We ran PBEsol on GeSbCl [P3m1] and found that its ρ is 4.944 g/cc, its average nearest-neighbour interatomic distance is 2.777 Å, its a-axis lattice constant is 4.084 Å, its c is 5.346 Å and its mean bond length between the Ge site and its 6 nearest neighbours is 2.846 Å. When tetragonal NaBiZr2O6 [P4mm] is calculated with PBE, the ρ is 5.756 g/cc, the average nearest-neighbour interatomic distance is 2.115 Å, the a-axis lattice constant is 5.857 Å, the c is 4.293 Å and the mean first-shell distance at the Zr site is 1.953 Å.